Calculated properties

[PET-OMat-S (machine-learned potential)] VMnInF6 [#149]: bulk modulus = 30 GPa
[vdW-DF-cx] chalcopyrite ZGP [#122], Ir replacing Ge (Ir_Ge), 1-in-8 replacement (remark: doubtful: the moment doesn't fit the electron count, so bands are partly filled on this k-mesh): total magnetic moment per cell = 0.768 Bohr magnetons, maximum site-projected spin moment = 0.268 Bohr magnetons
[r²SCAN] Al2PbGaPt12 [#139]: crystallographic density Dx = 17.98 g/cm³, mean nearest-neighbour distance = 2.741 angstrom, length of lattice vector a = 5.590 angstrom, cell parameter along the c axis = 15.79 angstrom, mean separation ⟨d⟩ between lead and its 12 closest neighbors = 2.857 angstrom, mean separation ⟨d⟩ between gallium and its 12 closest neighbors = 2.821 angstrom
[MACE-MPA-0+D3(BJ) (machine-learned potential)] Zn3Mg2Se2Te3 [#160]: volume = 28 Å^3/atom
[PBEsol+SOC] Co2Mn [#63]: density of states N(E) averaged over approximately EF ± 0.2 eV = 1.192 states/eV per atom
[HSE] GaScO3 [#146], Sn replacing Sc (Sn_Sc) (site 1 of 2), 1-in-8 replacement: length of lattice vector a = 5.170 angstrom, cell parameter along the c axis = 14.71 angstrom, ⟨d⟩ from the doped site to its 6 NNs = 2.239 angstrom, relative change in volume per atom = 0.795 %
[r²SCAN] SnGe4Si7 [#8], In replacing Ge (In_Ge) (site 3 of 4), 1-in-12 replacement (remark: doubtful): ΔE_sub = 0.9 eV
[GGA-PBEsol] NiPt4Co(110) [#123], thickness t = 5.7 Å: density of states N(E) averaged over approximately EF ± 0.2 eV = 1.581 states/eV per atom, spin polarization around the Fermi energy = -28.05 %, maximum site-projected spin moment = 2.087 Bohr magnetons
[PET-MAD-S 1.6 (machine-learned potential)] YIr2P2 [P4/nmm]: lowest optical-branch frequency at the BZ center (negative for an imaginary mode) = 63.34 cm^-1
[r²SCAN] manganese metal (Mn) [#225], substitutional Cr dopant (Cr_Mn), 1-in-27 replacement: ΔE_sub = 0.6 eV
[PET-OMat-S (machine-learned potential)] ScY2Ga2InN6 [#38]: maximum zone-centre vibrational frequency of the computational cell = 706.3 cm^-1
[TM] InAu5 [#155], Pb replacing In (Pb_In), 1-in-4 replacement (remark: doubtful): density of states N(E) averaged over approximately EF ± 0.4 eV = 0.333 states/eV per atom
[r²SCAN] Cu2BeCl4 [#121]: harmonic average of the effective mass of holes over crystal directions = 2.321 m0, GH = 11.84 GPa, Young's modulus (Voigt–Reuss–Hill average) = 31.71 GPa, elastic tensor component C11 = 41.46 GPa, elastic tensor component C12 = 21.54 GPa, elastic tensor component C13 = 32.05 GPa
[OFR2] Hf2Ge [#140], K replacing Hf (K_Hf), 1-in-16 replacement (remark: doubtful: it includes the strain energy of another functional's geometry): ΔE_sub = 5.1 eV
[HISS] Sc5Y3C2N2S4 [#8]: computed electronic band gap = 0.0 eV
[HSE] Cu3N [Pm-3m]: computed largest energy gap near the Fermi level = 0.971 eV, computed energy separation between the highest filled and lowest empty states = 0.971 eV; vs experiment: band gap = 1.75 eV